{"compound": "MoGe", "space_group": "No. 198", "method": "DFT-r2SCAN", "absorptive part of the interband relative permittivity at 0.5 eV": 91, "absorptive part of the interband relative permittivity at 0.75 eV": 43, "absorptive part of the interband relative permittivity at 1 eV": 30, "absorptive part of the interband relative permittivity at 1.25 eV": 16, "absorptive part of the interband relative permittivity at 1.5 eV": 13, "absorptive part of the interband relative permittivity at 2 eV": 14}